Computed values

DD-PBE0 run on O6PbSnTi2 (Amm2), biaxially strained by +2.4% in the (001) plane finished: calculated E_g = 2.35 eV
HSEsol run on Cu2HgPbS4 (I-42m) finished: calculated E_g = 0.00 eV
HSE06 run on SnSi2Ge3 (Imm2) finished: calculated E_g = 0.77 eV
HSE06 run on Hg2MgSSe2 (P3m1) finished: calculated E_g = 0.50 eV
GW (G0W0 from HSE06) run on AsCaMg2Sb (P3m1) finished: calculated E_g = 2.03 eV
r2SCAN run on Al2AsP (C2/m), at the lattice parameters of Ga2PAs finished: calculated E_g = 0.56 eV
WC run on Au2CsO4Rb (Amm2), under 1 GPa pressure finished: calculated E_g = 1.56 eV
r2SCAN+rVV10 run on HfSeTe (P-3m1) finished: calculated E_g = 0.00 eV
HSE06 run on LiY2AuO2Te2 (P-4m2), +2.4% uniaxial strain along [100] finished: calculated E_g = 1.36 eV
HSE06 run on CdHgS2 (P-4m2), periodic 2/2 multilayer finished: calculated E_g = 1.21 eV
MS-PBEl run on Li3N (Pm-3m), -1.5% uniaxial strain along [001] finished: calculated E_g = 0.99 eV; vs experiment: unstrained Li3N (P6/mmm): band gap 2.2 eV (300 K)
MS2 run on K2TeO4 (I4/mmm) finished: calculated E_g = 1.89 eV